DFT results

low-density amorphous InGaZnO4 (4.75 g/cm³), In atom (neighbours O at 2.06, 2.18, 2.25 and 2.32 Å; H at 1.72 Å; nearest metal Zn at 3.11 Å; 1.72 Å from the defect) at interstitial H (charge -1; as H on metal; nearest metals In at 1.7 Å, Zn at 3.2 Å, Ga at 3.4 Å, Ga at 3.7 Å and Zn at 3.8 Å) / r2SCAN meta-GGA (remark: such values missed their lab check, which had only other elements; a learned potential made the glass; usually not the lowest form at this charge) / ¹¹⁵In quadrupole coupling C_Q (eQV_zz/h) -473 MHz / quadrupolar asymmetry 0.46
In-Ga-Zn oxide (amorphous, 3:1:2 metal atomic ratio), In atom (bonded to 6 O; 3.44 Å from the defect) at an O vacancy holding one H (charge +1; as H on metal; the missing O was bonded to 3 In and 1 Zn; nearest metals Zn at 1.7 Å, In at 2.2 Å, In at 2.5 Å, In at 2.6 Å and In at 3.4 Å) / LAK on r2SCAN geometries (remark: such values missed their lab check, which had only other elements; a learned potential made the glass; includes a lasting rearrangement of the glass) / ¹¹⁵In quadrupole coupling C_Q (eQV_zz/h) 146 MHz
amorphous InZnO_x (In/Zn = 1/2), In atom (bonded to 5 O at 2.01 to 2.27 Å), defect-free, quenched sample 2 / r2SCAN meta-GGA (remark: such values missed their lab check, which had only other elements; a learned potential made the glass) / ¹¹⁵In quadrupole coupling C_Q (eQV_zz/h) -204 MHz / quadrupolar asymmetry 0.89
amorphous InGaO_x (In/Ga = 1/1), In atom (bonded to 6 O; 2.04 Å from the defect) at an O vacancy (charge +2; the missing O was bonded to 1 In and 3 Ga; nearest metals In at 2.0 Å, Ga at 2.3 Å, Ga at 2.5 Å, Ga at 2.6 Å and Ga at 2.9 Å) / r2SCAN meta-GGA (remark: such values missed their lab check, which had only other elements; a learned potential made the glass) / ¹¹⁵In quadrupole coupling C_Q (eQV_zz/h) -212 MHz / quadrupolar asymmetry 0.82
amorphous InZnO_x (In/Zn = 1/1), In atom (bonded to 5 O at 2.04 to 2.26 Å), defect-free, quenched sample 4 / r2SCAN with semicore states (remark: such values missed their lab check, which had only other elements; a learned potential made the glass) / ¹¹⁵In quadrupole coupling C_Q (eQV_zz/h) 113 MHz
In-Ga-Zn oxide (amorphous, 5:1:3 metal atomic ratio), In atom (bonded to 5 O; to 6 O without the defect; 2.66 Å from the defect) at an O vacancy (charge 0; the missing O was bonded to 3 In and 1 Zn; nearest metals In at 1.7 Å, In at 1.8 Å, In at 2.7 Å, Zn at 2.7 Å and In at 3.6 Å) / r2SCAN meta-GGA (remark: such values missed their lab check, which had only other elements; a learned potential made the glass; the sign means little, as η is near 1) / ¹¹⁵In quadrupole coupling C_Q (eQV_zz/h) -179 MHz / quadrupolar asymmetry 0.92
amorphous In-Ga-Zn oxide (In:Ga:Zn = 3:1:1), In atom (bonded to 6 O; 2.60 Å from the defect) at interstitial H (charge +1; as a hydroxyl; nearest metals In at 2.6 Å, In at 2.6 Å, In at 3.0 Å, Ga at 3.2 Å and In at 3.8 Å) / HSE06 on r2SCAN geometries (remark: such values missed their lab check, which had only other elements; a learned potential made the glass) / ¹¹⁵In quadrupole coupling C_Q (eQV_zz/h) 278 MHz
amorphous InZnO_x (In/Zn = 2/1), In atom (bonded to 6 O at 2.12 to 2.43 Å), defect-free, quenched sample 2 / LAK on r2SCAN geometries (remark: such values missed their lab check, which had only other elements; a learned potential made the glass) / ¹¹⁵In quadrupole coupling C_Q (eQV_zz/h) 286 MHz
amorphous In-Zn oxide (In:Zn = 5:1), In atom (bonded to 6 O at 2.13 to 2.32 Å) (the higher in coupling of 2 such), defect-free, quenched sample 1 / HSE06 on r2SCAN geometries (remark: such values missed their lab check, which had only other elements; a learned potential made the glass) / ¹¹⁵In quadrupole coupling C_Q (eQV_zz/h) -158 MHz
In-Ga-Zn oxide (amorphous, 2:3:1 metal atomic ratio), In atom (bonded to 5 O and 1 H; to 6 O without the defect; 1.93 Å from the defect) at an O vacancy holding one H (charge -1; as H on metal; the missing O was bonded to 1 In and 2 Ga; nearest metals Ga at 2.0 Å, In at 2.1 Å, Ga at 2.2 Å, Ga at 2.6 Å and Ga at 3.4 Å) / LAK on r2SCAN geometries (remark: such values missed their lab check, which had only other elements; a learned potential made the glass; it may ionize in a larger cell; metals trap two of the electrons, and in HSE06 such forms are almost never as stable as charge +1) / ¹¹⁵In quadrupole coupling C_Q (eQV_zz/h) 171 MHz
amorphous InGaO_x (In/Ga = 3/1), In atom (bonded to 6 O at 2.14 to 2.27 Å), defect-free, quenched sample 3 / HSE06 on r2SCAN geometries (remark: such values missed their lab check, which had only other elements; a learned potential made the glass) / ¹¹⁵In quadrupole coupling C_Q (eQV_zz/h) -144 MHz
In-Ga-Zn oxide (amorphous, 4:1:1 metal atomic ratio), In atom (bonded to 6 O at 2.08 to 2.27 Å), defect-free, quenched sample 3 / r2SCAN meta-GGA (remark: such values missed their lab check, which had only other elements; a learned potential made the glass) / ¹¹⁵In quadrupole coupling C_Q (eQV_zz/h) 92 MHz / quadrupolar asymmetry 0.66